DFT results

At the DFT-r2SCAN level, K$_{2}$Pb$_{2}$Ti$_{2}$O$_{7}$ in P$\bar{3}$ shows an electrons per atom (filled shells, Ti 3d) of 2.1, a band centre from the valence band top (filled shells, Ti 3d) of -2.52 eV, an electrons per atom (filled shells, O 2p) of 4.9 and a band centre from the valence band top (filled shells, O 2p) of -1.84 eV.
At the r2SCAN+U level, CuMg$_{2}$F$_{6}$ in Cmce shows an electrons per atom (filled shells, Cu 3d) of 9.1, a band centre from the valence band top (filled shells, Cu 3d) of -2.30 eV, an electrons per atom (filled shells, F 2p) of 5.8 and a band centre from the valence band top (filled shells, F 2p) of -2.38 eV.